{"formula": "gas-phase reaction MoOCl4 + SiH3OH → Mo(OSiH3)(OH)Cl4", "case": "second reactant: a molecular model of a lone silanol, in its smallest model; surface modeled: silica", "xc": "ωB97X-D3(BJ) (ωB97X-V for some structures)", "molar activation entropy from infinitely separated reactants along the singlet reaction path at 1 bar and 298 K [J/(mol K)]": -165.6, "zero-point energy correction to the activation enthalpy from separated reactants (singlet pathway) [kJ/mol]": -4.1}